crystal; symmetry; system; method; remark; result
TlPtF3; Pm-3m; -; r2SCAN meta-GGA; -; "mass per unit volume 9.297 g/cm³; mean NN distance 2.348 Å; length of lattice vector a 4.336 Å; Pt-site bond length averaged over the 6 nearest neighbours 2.168 Å"
rhombohedral YbFe2O4; R-3m; -; DFT (PBEsol); doubtful; "mass per unit volume 6.966 g/cm³; mean NN distance 1.951 Å"
triclinic C12H4Br4Se2S4; P-1; -; r2SCAN+rVV10; -; "mass per unit volume 2.986 g/cm³; mean NN distance 1.462 Å; length of lattice vector a 7.250 Å; b-axis lattice constant 8.209 Å; lattice parameter c 8.536 Å; average distance from the Br site to its first coordination shell 1.900 Å"
orthorhombic La6GePb2; Amm2; -; r2SCAN meta-GGA; -; "mass per unit volume 7.430 g/cm³; mean NN distance 3.176 Å; length of lattice vector a 4.517 Å; b-axis lattice constant 14.84 Å; lattice parameter c 8.805 Å; Pb-site bond length averaged over the 9 nearest neighbours 3.437 Å"
hexagonal NaSnBi; P6_3mc; -; r2SCAN meta-GGA; -; "mass per unit volume 5.827 g/cm³; mean NN distance 3.099 Å; length of lattice vector a 4.447 Å; Bi-site bond length averaged over the 3 nearest neighbours 2.983 Å"
monoclinic Hg2Sn2AsSb3; Cm; -; DFT (PBEsol); -; "mass per unit volume 6.795 g/cm³; mean NN distance 2.712 Å; length of lattice vector a 12.88 Å; b-axis lattice constant 9.014 Å; lattice parameter c 9.085 Å; conventional unit cell angle β 90.16 °"
cubic V2Ti2O7; Fd-3m; -; HSE06 hybrid DFT; -; "mass per unit volume 4.645 g/cm³; mean NN distance 1.962 Å; length of lattice vector a 9.603 Å; V-site bond length averaged over the 8 nearest neighbours 2.222 Å"
Re2Se3Te; P3m1; -; r2SCAN+rVV10; -; "mass per unit volume 9.287 g/cm³; mean NN distance 2.544 Å; length of lattice vector a 3.437 Å; lattice parameter c 12.88 Å; Re-site bond length averaged over the 6 nearest neighbours 2.561 Å"
hexagonal manganese(II) carbodiimide; P-6m2; -; DFT (PBEsol); -; "mass per unit volume 3.599 g/cm³; mean NN distance 1.477 Å; length of lattice vector a 3.261 Å; lattice parameter c 9.516 Å; Mn-site bond length averaged over the 6 nearest neighbours 2.201 Å"
monoclinic Rb2PdSSe; C2/m; ordering with C2/m symmetry, 100% of pairs unlike; HSE06 hybrid DFT; -; "mass per unit volume 4.569 g/cm³; mean NN distance 2.828 Å"
tetragonal ZrNi5Ag2; I4/mmm; -; r2SCAN meta-GGA; -; "mass per unit volume 9.359 g/cm³; mean NN distance 2.613 Å; length of lattice vector a 3.822 Å; lattice parameter c 14.59 Å; Ni-site bond length averaged over the 12 nearest neighbours 2.655 Å"
orthorhombic Mg2ZnAs2; Ibam; -; r2SCAN meta-GGA; -; "mass per unit volume 4.451 g/cm³; mean NN distance 2.589 Å; length of lattice vector a 6.478 Å; b-axis lattice constant 10.99 Å; lattice parameter c 5.531 Å; As-site bond length averaged over the 7 nearest neighbours 2.723 Å"
hexagonal Al3Y3AgCuZn; P-6; -; r2SCAN meta-GGA; -; "mass per unit volume 5.358 g/cm³; mean NN distance 2.761 Å; length of lattice vector a 7.131 Å; lattice parameter c 4.113 Å; Al-site bond length averaged over the 12 nearest neighbours 3.015 Å"
rhombohedral BePb3S2Se2; R3m; -; r2SCAN meta-GGA; -; "mass per unit volume 5.920 g/cm³; mean NN distance 2.583 Å; length of lattice vector a 3.833 Å; lattice parameter c 56.38 Å; Pb-site bond length averaged over the 4 nearest neighbours 2.980 Å"
rhombohedral GdCuAl4Ge2; R-3m; -; DFT (PBEsol); -; "mass per unit volume 5.276 g/cm³; mean NN distance 2.540 Å; length of lattice vector a 4.119 Å; lattice parameter c 30.46 Å; Gd-site bond length averaged over the 6 nearest neighbours 2.932 Å"
cubic YGa3; Pm-3m; under biaxial strain of -3% in the (001) plane; r2SCAN meta-GGA; -; "mass per unit volume 6.768 g/cm³; mean NN distance 2.912 Å; smallest first-neighbour distance of gallium 2.912 Å; longest center-to-vertex distance in the Ga coordination polyhedron 2.982 Å; out-of-plane strain normal to (001) 1.621 %"